According to GGA-PBEsol, antimony on the silicon site (SbSi) (site 5 of 10) in CSi₅ (Cm) (10% Sb) has a density of states N(E) averaged over approximately E_F ± 0.4 eV of 0.212 states/eV per atom. At the GGA-PBEsol level, In substituting for Al in Nb4AlC2 (Cmcm) (1 in 4) (remark: doubtful: it relaxed to a cell whose proportions differ from the given one's by over 8%) shows a density of states N(E) averaged over approximately E_F ± 0.4 eV of 0.443 states/eV per atom. According to GGA-PBEsol, AuB₂Zr₂ (Cmmm) has a density of states N(E) averaged over approximately E_F ± 0.4 eV of 0.478 states/eV per atom. At the GGA-PBEsol level, chlorine on the carbon site (Cl_{C}) (next to 3 Hf, 1 Nb and 2 V) in C₄Hf₂NbV (P1̄) (1 in 16) shows a density of states N(E) averaged over approximately E_F ± 0.4 eV of 0.326 states/eV per atom.